First-principles data

| crystal | space group | case | theory | remark | result |
|---|---|---|---|---|---|
| trigonal HfTiSe₂Te₂ | P3m1 | - | GGA-PBE | doubtful | mean density of states in a window of roughly ±0.4 eV centred on EF 0.301 states/eV per atom |
| orthorhombic VNbO₄ | Cmmm | - | PBEsol+U | - | mean density of states in a window of roughly ±0.4 eV centred on EF 0.370 states/eV per atom; DOS spin polarization near EF 80.14 %; largest local magnetic moment (spin contribution) 1.752 μB |
| tetragonal WMo₃Ge₄Si₄ | P4mm | V_{Ge} (q = 0) defect (next to 5 Ge, 4 Mo and 1 W), 24-atom host supercell | GGA-PBE | - | mean density of states in a window of roughly ±0.4 eV centred on EF 0.407 states/eV per atom |
| WP2 | Cmc21 | - | r²SCAN | - | mean density of states in a window of roughly ±0.4 eV centred on EF 0.164 states/eV per atom |
| Si4GeC3 | P-43m | - | r²SCAN | doubtful | mean density of states in a window of roughly ±0.4 eV centred on EF 0.075 states/eV per atom |
| hexagonal ordered Hf₀.₅Zr₀.₅ | P6̄m2 | Hf_{Zr} (q = 0) defect, 36-atom host supercell | GGA-PBEsol | - | mean density of states in a window of roughly ±0.4 eV centred on EF 0.978 states/eV per atom |
| ReWS2Se2 | Pm | - | r2SCAN+rVV10 | - | mean density of states in a window of roughly ±0.4 eV centred on EF 0.368 states/eV per atom |
| orthorhombic Al₂Cu | Cmcm | V_{Cu} (q = 0) defect, 36-atom host supercell | revPBE | - | mean density of states in a window of roughly ±0.4 eV centred on EF 0.336 states/eV per atom |
| monoclinic TiMoAl₆ | C2/m | Mo_{Al} (q = 0) defect (next to 8 Al, 1 Mo and 3 Ti), 24-atom host supercell | r²SCAN | - | mean density of states in a window of roughly ±0.4 eV centred on EF 0.405 states/eV per atom |
| orthorhombic ordered W₀.₅Mo₀.₅Si₂ | Cmme | - | GGA-PBEsol | - | mean density of states in a window of roughly ±0.4 eV centred on EF 0.118 states/eV per atom |
| hcp zinc | - | (0001) surface, 10.2 Å thick | DFT-LDA | doubtful | mean density of states in a window of roughly ±0.4 eV centred on EF 0.200 states/eV per atom |
| tetragonal W₂AlSi₃ | P4mm | - | GGA-PBEsol | - | mean density of states in a window of roughly ±0.4 eV centred on EF 0.332 states/eV per atom |
| orthorhombic CdZrNi₂In | Cmmm | - | r²SCAN | - | mean density of states in a window of roughly ±0.4 eV centred on EF 0.582 states/eV per atom |
| L12 Ni₃Pd | - | - | GGA-PBEsol | - | mean density of states in a window of roughly ±0.4 eV centred on EF 1.496 states/eV per atom; DOS spin polarization near EF -63.44 %; Voigt–Reuss–Hill shear modulus 97.99 GPa; Young's modulus (Voigt–Reuss–Hill average) 255.8 GPa; maximum phonon frequency at Γ (simulation cell) 277.2 1/cm; largest local magnetic moment (spin contribution) 0.745 μB |
| Hf2GaSb3 | P-4m2 | - | PBEsol+SOC | - | mean density of states in a window of roughly ±0.4 eV centred on EF 0.387 states/eV per atom |
| ZrSnTe₁₀ | - | two-dimensional (2D) nanosheet | r²SCAN | - | mean density of states in a window of roughly ±0.4 eV centred on EF 0.374 states/eV per atom |
| monoclinic Y₂Re₄Si₂BC | C2/m | - | GGA-PBE | - | mean density of states in a window of roughly ±0.4 eV centred on EF 0.468 states/eV per atom |
| Sn₃GeTe₄Se₄ | - | two-dimensional (2D) nanosheet | GGA-PBE | - | mean density of states in a window of roughly ±0.4 eV centred on EF 0.443 states/eV per atom |
| tetragonal Nb₂RuPt | P4/mmm | Ru_{Nb} (q = 0) defect, 32-atom host supercell | GGA-PBEsol | - | mean density of states in a window of roughly ±0.4 eV centred on EF 0.771 states/eV per atom |
| hexagonal LaNi₄Al | P6̄m2 | - | GGA-PBEsol | - | mean density of states in a window of roughly ±0.4 eV centred on EF 0.670 states/eV per atom |
| A15 triniobium aluminide | Pm3̄n | Hf_{Nb} defect, substituted fraction x = 1/24 | optB88-vdW | - | mean density of states in a window of roughly ±0.4 eV centred on EF 1.214 states/eV per atom |
| monoclinic Be₂₄HfMn | C2/m | - | r²SCAN | - | mean density of states in a window of roughly ±0.4 eV centred on EF 0.182 states/eV per atom; DOS spin polarization near EF -0.53 %; largest local magnetic moment (spin contribution) 3.176 μB |
| orthorhombic TiNbGe₂ | Amm2 | Ag_{Ti} defect, 11.1% Ag substitution | GGA-PBEsol | - | mean density of states in a window of roughly ±0.4 eV centred on EF 0.637 states/eV per atom |
| tetragonal WMoGe₂Si₂ | P4mm | Cr_{W} defect, substituted fraction x = 1/4 | GGA-PBE | - | mean density of states in a window of roughly ±0.4 eV centred on EF 0.200 states/eV per atom |